* the aqueous reaction H3PO4 + H9N3O2Si3 (SMILES O[Si]1(O)N[SiH2]N[SiH2]N1) → Si(OH)2(OP(O)(OH)2)(NHSiH2NHSiH2NH2), undissociated molecules at 1 mol/L in pure water, no explicit solvent: ωB97M-V/C-PCM//B3LYP-D4 (remark: checked against only a few measurements) free energy of reaction ΔGr (T = 25 °C) -54.7 kJ mol⁻¹
* the aqueous reaction Si(NH2)(OSiH3)2(NHSiH3) + H3PO4 → SiH3(NH2) + Si(NH2)(OSiH3)2(OP(O)(OH)2), undissociated molecules at 1 mol/L in pure water, no explicit solvent: LC-ωPBE-D3(BJ)/SMD//B3LYP-D4 (remark: checked against only a few measurements) free energy of reaction ΔGr (T = 25 °C) -40.3 kJ mol⁻¹
* reaction HF + Si(OH)2(OSiH3)(CH2NH2) → SiF(OH)2(CH2NH2) + SiH3(OH) in aqueous solution, undissociated molecules at 1 mol/L in pure water, no explicit solvent: r²SCAN-D4/SMD//B3LYP-D4 (remark: checked against only a few measurements; the continuum hydrates HF too weakly) free energy of reaction ΔGr (T = 25 °C) -42.2 kJ mol⁻¹
* the aqueous reaction HCl + Hf(NH2)3(NHHf(NH2)3) → HfCl(NH2)3 + Hf(NH2)4, undissociated molecules at 1 mol/L in pure water, no explicit solvent: LC-ωPBE-D3(BJ)/SMD//B3LYP-D4 (remark: checked against only a few measurements) free energy of reaction ΔGr (T = 25 °C) -110.1 kJ mol⁻¹
* the aqueous reaction H2O + GeH(GeH3)(SiH3)2 → GeH(OH)(GeH3)(SiH3) + SiH4, undissociated molecules at 1 mol/L in pure water, no explicit solvent: ωB97M-V/C-PCM//B3LYP-D4 (remark: checked against only a few measurements) free energy of reaction ΔGr (T = 25 °C) 4.3 kJ mol⁻¹
* reaction SiF(NH2)3 + H2O → NH3 + SiF(OH)(NH2)2 in aqueous solution, undissociated molecules at 1 mol/L in pure water, no explicit solvent: LC-ωPBE-D3(BJ)/SMD//B3LYP-D4 (remark: checked against only a few measurements) free energy of reaction ΔGr (T = 25 °C) -44.5 kJ mol⁻¹
* aqueous reaction H2O + [Si(OH)3(OB(OH)3)]⁻ → [B(OH)4]⁻ + Si(OH)4, undissociated molecules at 1 mol/L in pure water, no explicit solvent: r²SCAN-D4/SMD//B3LYP-D4 (remark: checked against only a few measurements) free energy of reaction ΔGr (T = 25 °C) 12.0 kJ mol⁻¹
* reaction H2O2 + Si(OH)(SiH3)2(OSiH3) → H2O + Si(OH)(SiH3)(OSiH3)2 in aqueous solution, undissociated molecules at 1 mol/L in pure water, no explicit solvent: ωB97M-V/C-PCM//B3LYP-D4 (remark: checked against only a few measurements) free energy of reaction ΔGr (T = 25 °C) -548.1 kJ mol⁻¹
* the aqueous reaction H2SO4 + Mo(O)2(OH)(OMo(O)2(OH)) → S(O)2(OH)(OMo(O)2(OH)) + Mo(O)2(OH)2, undissociated molecules at 1 mol/L in pure water, no explicit solvent: LC-ωPBE-D3(BJ)/SMD//B3LYP-D4 (remark: checked against only a few measurements) free energy of reaction ΔGr (T = 25 °C) 17.7 kJ mol⁻¹
* reaction HF + Si(OSiH3)3(NHSiH3) → SiF(OSiH3)3 + SiH3(NH2) in aqueous solution, undissociated molecules at 1 mol/L in pure water, no explicit solvent: PBE0-D3(BJ)/SMD//B3LYP-D4 (remark: checked against only a few measurements; the continuum hydrates HF too weakly) free energy of reaction ΔGr (T = 25 °C) -61.6 kJ mol⁻¹
* aqueous reaction H3PO4 + [Si(OH)3(OAl(OH)3)]⁻ → [P(O)(OH)2(OAl(OH)3)]⁻ + Si(OH)4, undissociated molecules at 1 mol/L in pure water, no explicit solvent: LC-ωPBE-D3(BJ)/SMD//B3LYP-D4 (remark: checked against only a few measurements) free energy of reaction ΔGr (T = 25 °C) -35.2 kJ mol⁻¹
* reaction H2O + SiF(OH)2(OSiF3) → SiF3(OH) + SiF(OH)3 in aqueous solution, undissociated molecules at 1 mol/L in pure water, no explicit solvent: r²SCAN-D4/SMD//B3LYP-D4 (remark: checked against only a few measurements) free energy of reaction ΔGr (T = 25 °C) -4.2 kJ mol⁻¹